{"compound": "near-interfacial V_O defect with one H atom added, a-SiO2 on a-InGaZnO4, model #2", "system": "z = 5.7 Å into amorphous SiO2, with z = 0 at interface 2", "method": "hybrid DFT (HSE06)", "remark": "one site in one model; the passivant doesn't stay bonded at the defect; its depth differs with its charge; not checked against measurements", "passivation reaction energy referenced to H2 molecules, with the Fermi level at mid-gap of amorphous InGaZnO4 (negative = exothermic) [eV]": -1.30}
{"compound": "aluminum substituting for zinc together with added hydrogen near the amorphous HfO2/amorphous InGaZn4O7 interface", "system": "z = 6.8 Å into amorphous InGaZn4O7, with z = 0 at interface 1", "method": "DFT (r2SCAN)", "remark": "one site in one model; not checked against measurements", "passivation reaction energy referenced to H2 molecules, with the Fermi level at mid-gap of amorphous InGaZn4O7 (negative = exothermic) [eV]": -0.87}